## pristine TiN(100), benzaldehyde adsorbed, surface cell area 1.16 nm²
r²SCAN+rVV10 results
remark: not checked against measurements
molecular adsorption energy (negative if bound): -2.34 eV

## amorphous SiO2 surface bearing 4.1 OH groups per nm², methoxo(methyl)bis(methylcyclopentadienyl)hafnium adsorbed on a full inhibitor layer of bis(dimethylamino)dimethylsilane (bound by SiMe2(NMe2)2 + H* → SiC4H12N* + C2H7N; 2.1 per nm²), surface cell area 1.45 nm²
rev-vdW-DF2//r²SCAN+rVV10 results
remark: not checked against measurements; one patch of a glass that a learned potential made; the slab has a lower form
molecular adsorption energy (negative if bound): -0.88 eV

## amorphous Si3N4 with surface densities of 4.3 NH2 and 4.3 NH per nm², RuO4 adsorbed on a full inhibitor layer of 1,2,4-triazole (bound by triazole + NH2* → C2H2N3* + NH3; 3.4 per nm²), surface cell area 1.16 nm²
r²SCAN+rVV10 results
remark: not checked against measurements; one patch of a glass that a learned potential made; the slab has a lower form
molecular adsorption energy (negative if bound): -0.68 eV

## amorphous MoO3, OH coverage 4.1 nm⁻² (native MoOx model), HfCl4 adsorbed on a full inhibitor layer of (dimethylamino)trimethylsilane (bound by SiMe3(NMe2) + H* → SiC3H9* + C2H7N; 2.7 per nm²), surface cell area 1.46 nm²
HSE06-D3(BJ)//r²SCAN+rVV10 results
remark: not checked against measurements; one patch of a glass that a learned potential made
molecular adsorption energy (negative if bound): -0.94 eV

## pristine W(110), (cyclopentadienyl)tris(dimethylamido)hafnium adsorbed, surface cell area 1.13 nm²
optB88-vdW//r²SCAN+rVV10 results
remark: not checked against measurements; crowded by its periodic images; the adsorbed molecule has a nearly broken bond
molecular adsorption energy (negative if bound): -3.18 eV

## bare Cu(111), N,N-dimethylaniline adsorbed, 0.88 nm² cell
rev-vdW-DF2//r²SCAN+rVV10 results
remark: this method missed its lab check on desorption
molecular adsorption energy (negative if bound): -0.96 eV

## amorphous Al2O3 with 7.2 OH per nm², H2 adsorbed on a full inhibitor layer of isopropanol (bound by iPrOH + OH* → C3H7O* + H2O; 3.6 per nm²), 1.11 nm² cell
r²SCAN+rVV10 results
remark: this method missed its lab check on layers' densities and losses; one patch of a glass that a learned potential made; the slab has a lower form
molecular adsorption energy (negative if bound): -0.12 eV

## amorphous InGaZnO4 surface bearing 6.9 OH groups per nm², aniline adsorbed, surface cell area 1.16 nm²
r²SCAN+rVV10 results
remark: not checked against measurements; one patch of a glass that a learned potential made; the slab has a lower form
molecular adsorption energy (negative if bound): -1.28 eV